Q: What does transition-state theory on ωB97M-V//r2SCAN+rVV10 give for the ligand transfer F* + B(CH3)3 → CH3* + BF(CH3)2, which hands CH3 to a top Si atom (originally bonded to 3 O and 1 F) on α-cristobalite SiO₂(101) at a surface fluorine density of 4.9 nm⁻² (A = 1.63 nm² per surface cell) (remark: r2SCAN+rVV10 missed its lab check on barriers)?
A: The base-10 logarithm of the forward rate per unoccupied site in s⁻¹, from the gas at 1 Torr, 150 °C is -19.8, the base-10 logarithm of the forward rate per unoccupied site in s⁻¹, from the gas at 1 Torr, 250 °C is -16.1, the base-10 logarithm of the forward rate per unoccupied site in s⁻¹, from the gas at 1 Torr, 350 °C is -13.7, the log10 of the unimolecular rate constant in s⁻¹ at 150 °C, adsorbed state to transition state is -11.8, the log10 of the unimolecular rate constant in s⁻¹ at 250 °C, adsorbed state to transition state is -7.6 and the log10 of the unimolecular rate constant in s⁻¹ at 350 °C, adsorbed state to transition state is -4.8.

Q: What does transition-state theory on rev-vdW-DF2//r2SCAN+rVV10 give for the reaction CH3(g) + H* → CH4(g) (abstraction by a radical) at a surface Si atom on H-covered Si(111) (lateral cell area of 1.15 nm²) (remark: r2SCAN+rVV10 missed its lab check on barriers)?
A: The log10 of the rate in s⁻¹ per unoccupied site for gas-phase reactant at 1 Torr crossing the barrier at 400 °C is 4.6, the log10 of the rate in s⁻¹ per unoccupied site for gas-phase reactant at 1 Torr crossing the barrier at 600 °C is 4.6, the log10 of the rate in s⁻¹ per unoccupied site for gas-phase reactant at 1 Torr crossing the barrier at 800 °C is 4.6 and the log10 of the rate in s⁻¹ per unoccupied site for gas-phase reactant at 1 Torr crossing the barrier at 1000 °C is 4.6.

Task: estimate the transition-state theory on HSE06-D3(BJ)//r2SCAN+rVV10 with a ωB97M-V cluster correction result for the etch step (*Ge)GeH(OH)2 + HCl(g) → *GeH + GeHCl(OH)2(g) (HCl breaking the last Ge-Ge back bond) on H/Ge(111) at a coverage of one H on every top-layer Ge atom (1.25 nm² slab model) (remark: r2SCAN+rVV10 missed its lab check on barriers).
Answer: log10 of the forward rate per vacant site (s⁻¹) from the gas at a reactant partial pressure of 1 Torr and 25 °C -20.5, log10 of the forward rate per vacant site (s⁻¹) from the gas at a reactant partial pressure of 1 Torr and 250 °C -10.7, log10 of the forward rate per vacant site (s⁻¹) from the gas at a reactant partial pressure of 1 Torr and 600 °C -5.4, common logarithm of the rate coefficient in s⁻¹ for crossing the barrier from the adsorbed state at 25 °C -15.4, common logarithm of the rate coefficient in s⁻¹ for crossing the barrier from the adsorbed state at 250 °C -3.6 and common logarithm of the rate coefficient in s⁻¹ for crossing the barrier from the adsorbed state at 600 °C 2.7